- m-hafnium(IV) oxide, nitrogen-tantalum pair (N_O–Ta_Hf), charge +1, spin 1/2, on the O site with 3 Hf at a mean 2.08 Å, about C1 symmetry, nucleus: Hf with 6 O at 2.03 to 2.24 Å and 1 N at 2.22 Å, 2.22 Å from the atom with the most spin: r²SCAN on HSE06 geometries (remark: hardly checked against measurements for such a metal; this charge is never the stable one; the isotropic part lacks core polarization) Hf-177 isotropic HFCC -17.5 MHz, axial part (A∥ − A_iso)/2 of the ¹⁷⁷Hf hyperfine tensor -0.66 MHz